[r2SCAN+rVV10] wurtzite-type AlN with lutetium substituted on 25% of the cation sites, zero stress, one Al36Lu12N48 SQS supercell, coherent switching path through the planar layered-hexagonal structure: mean anion displacement between the two polarization states, relative to the cations = 1.119 Å, effective charge per anion over the polarisation reversal path = -3.00 e
[r2SCAN+rVV10] polar orthorhombic (Pca21) HfO2, (111) film at -2% biaxial strain, uniform polarization reversal through the tetragonal structure: mean anion displacement between the two polarization states, relative to the cations = 0.597 Å, effective charge per anion over the polarisation reversal path = -1.96 e
[r2SCAN+rVV10] wurtzite GaN with Zn on 12.5% of the cation sites and Zr on 12.5% of the cation sites, stress-free, one quasi-random Ga36Zn6Zr6N48 cell, uniform polarization reversal through the layered hexagonal structure: mean anion displacement between the two polarization states, relative to the cations = 1.225 Å, effective charge per anion over the polarisation reversal path = -2.99 e
[r2SCAN+rVV10] Lu- and Ta-codoped o-Hf0.5Zr0.5O2 (Pca2₁), Lu at 6.25% and Ta at 6.25% of the cation sublattice, all stresses relaxed to zero, one SQS model Hf14Zr14Lu2Ta2O64, homogeneous (not domain-wall) switching with polar and spacer layers swapped: mean anion displacement between the two polarization states, relative to the cations = 0.573 Å, effective charge per anion over the polarisation reversal path = -1.96 e
[r2SCAN+rVV10] ZrO2 in the polar orthorhombic Pca2_1 structure with Si replacing 6.25% of the cations, the dopants filling adjacent (001) cation planes of the polar phase in turn, zero stress, Zr30Si2O64 supercell, homogeneous polarization switching via the tetragonal phase: mean anion displacement between the two polarization states, relative to the cations = 0.478 Å, effective charge per anion over the polarisation reversal path = -1.97 e
[r2SCAN+rVV10] Y-substituted polar orthorhombic Hf0.5Zr0.5O2 with Y on 6.25% of cation sites and 1.56% of the O sites vacant to compensate it, -3% biaxially strained (111) film, disorder represented by a single Hf15Zr15Y2O63 SQS, concerted polarization flip, polar and spacer layers exchanging roles: mean anion displacement between the two polarization states, relative to the cations = 0.563 Å, effective charge per anion over the polarisation reversal path = -1.97 e
[r2SCAN+rVV10] Mn-substituted polar orthorhombic HfO2 with Mn on 6.25% of cation sites and 3.12% of the O sites vacant to compensate it, cell relaxed to zero stress, single Hf30Mn2O62 SQS, all units switched together via the tetragonal structure: mean anion displacement between the two polarization states, relative to the cations = 0.512 Å, effective charge per anion over the polarisation reversal path = -1.94 e
[r2SCAN+rVV10] Al-substituted polar orthorhombic HfO2 with Al on 6.25% of cation sites and 1.56% of the O sites vacant to compensate it, biaxially strained (0%) (001) film, single Hf30Al2O63 SQS, coherent polarization reversal through the tetragonal structure (remark: the tetragonal structure is distorted): mean anion displacement between the two polarization states, relative to the cations = 0.480 Å, effective charge per anion over the polarisation reversal path = -1.95 e